Simulation summary

Calculations on tetragonal Al$_{2}$SnTe (I$\bar{4}$2d) with r²SCAN+rVV10 yield a density of 4.15 g/cm³, an energy above competing phases of 84 meV/atom and a cohesive energy of 3.49 eV/atom.

Calculations on NiSc2SbO6 (P-1) with r²SCAN+U+rVV10 yield a density of 4.90 g/cm³ and an energy above competing phases of 86 meV/atom.

With r2SCAN, we obtain for orthorhombic Ti$_{2}$Nb$_{3}$Fe$_{10}$Sn$_{5}$ (Immm) a density of 8.61 g/cm³, an energy above competing phases of 58 meV/atom, a cohesive energy of 4.65 eV/atom and a states at Fermi level of 0.53 per eV per atom.

Calculations on triclinic HgZnAs$_{4}$ (P1) with r²SCAN+rVV10 yield a density of 6.29 g/cm³, an energy above competing phases of 38 meV/atom and a cohesive energy of 2.51 eV/atom.

With r2SCAN, we obtain for triclinic Ba$_{2}$GeSiP$_{4}$ (P$\bar{1}$) a density of 3.99 g/cm³, an energy above competing phases of 162 meV/atom and a cohesive energy of 3.95 eV/atom.

With r2SCAN, we obtain for orthorhombic ZnSiO$_{3}$ (Fmmm) a density of 2.97 g/cm³, an energy above competing phases of 182 meV/atom and a cohesive energy of 5.24 eV/atom. When ZnSiO3 (amorphous) is measured, the density is 3.86 g/cm³ (glass).

Calculations on trigonal CoHfS$_{3}$ (P$\bar{3}$m1) with r²SCAN+rVV10 yield a density of 5.38 g/cm³, an energy above competing phases of 55 meV/atom and a cohesive energy of 5.41 eV/atom.

With r2SCAN, we obtain for Sr2RhSe3F (Pc) a density of 5.36 g/cm³, an energy above competing phases of 84 meV/atom, a cohesive energy of 4.52 eV/atom and a states at Fermi level of 0.06 per eV per atom.

With r²SCAN+rVV10, we obtain for triclinic W$_{4}$Sb$_{2}$Se$_{11}$ (P1) a density of 7.11 g/cm³, an energy above competing phases of 48 meV/atom and a cohesive energy of 4.50 eV/atom.

With r2SCAN, we obtain for triclinic In$_{2}$WO$_{3}$ (P$\bar{1}$) a density of 7.87 g/cm³, a cohesive energy of 5.09 eV/atom and a states at Fermi level of 0.06 per eV per atom.

With r²SCAN+rVV10, we obtain for monoclinic Mg$_{5}$CrAs$_{4}$ (P2$_{1}$/m) a density of 3.81 g/cm³, an energy above competing phases of 87 meV/atom, a cohesive energy of 3.12 eV/atom and a states at Fermi level of 0.15 per eV per atom.

Calculations on hexagonal LuFeO$_{3}$ (P6$_{3}$cm) with r²SCAN+U yield a density of 7.69 g/cm³. Measurements on LuFeO3 (Pnma) find a density of 8.46 g/cm³ (single crystal, X-ray density, X-ray diffraction).

Calculations on orthorhombic Zn$_{2}$SiO$_{4}$ (Pmn2$_{1}$) (no spin) with r²SCAN+rVV10 yield a density of 4.29 g/cm³ and a cohesive energy of 5.07 eV/atom. Experimentally, Zn2SiO4 (willemite, R-3) has a density of 3.9 g/cm³.

With r²SCAN+rVV10, we obtain for monoclinic TaNb$_{2}$Te$_{5}$ (C2/m) a density of 7.81 g/cm³, an energy above competing phases of 10 meV/atom, a cohesive energy of 4.80 eV/atom and a states at Fermi level of 0.33 per eV per atom.

Calculations on tetragonal Nb$_{4}$CrC$_{4}$ (I4/m) with r2SCAN yield a density of 7.15 g/cm³, an energy above competing phases of 28 meV/atom, a cohesive energy of 7.18 eV/atom and a states at Fermi level of 0.32 per eV per atom.

With r²SCAN+rVV10, we obtain for La2Mg2Te5 (P-4m2) a density of 5.13 g/cm³, an energy above competing phases of 34 meV/atom and a cohesive energy of 4.20 eV/atom.

Calculations on tetragonal Ba$_{2}$Ge (P4/nmm) with r2SCAN yield a density of 4.79 g/cm³, an energy above competing phases of 68 meV/atom, a cohesive energy of 3.22 eV/atom and a states at Fermi level of 0.01 per eV per atom.

Calculations on triclinic SrTaSO$_{7}$ (P1) with r2SCAN yield a density of 5.05 g/cm³, an energy above competing phases of 51 meV/atom and a cohesive energy of 5.75 eV/atom.

With r2SCAN, we obtain for cubic MoN (P$\bar{4}$3m) a density of 8.99 g/cm³, a cohesive energy of 5.55 eV/atom and a states at Fermi level of 0.291 per eV per atom. As measured, MoN (hexagonal) has a density of 9.18 g/cm³ (theoretical (full) density).

Calculations on ζ-Fe$_{2}$N with PBEsol yield a density of 7.80 g/cm³, an energy above competing phases of 22 meV/atom and a states at Fermi level of 0.86 per eV per atom. In the lab, Fe2N (phase not stated) shows a density of 7.08 g/cm³ (X-ray density).

With PBEsol, we obtain for orthorhombic Co$_{4}$GeSi (Pbam) a density of 8.70 g/cm³, an energy above competing phases of 38 meV/atom and a states at Fermi level of 0.84 per eV per atom.

With r2SCAN, we obtain for tetragonal BaAcZrNbON$_{4}$ (P4mm) a density of 7.20 g/cm³, an energy above competing phases of 183 meV/atom, a cohesive energy of 6.09 eV/atom and a states at Fermi level of 0.15 per eV per atom.

Calculations on orthorhombic Fe$_{3}$Ge (Immm) with r2SCAN yield a density of 8.11 g/cm³, an energy above competing phases of 36 meV/atom, a cohesive energy of 4.51 eV/atom and a states at Fermi level of 0.49 per eV per atom.

Calculations on rhombohedral Ga$_{2}$Al$_{10}$O$_{17}$ (R3m) with r2SCAN yield a density of 3.62 g/cm³ and a cohesive energy of 6.11 eV/atom.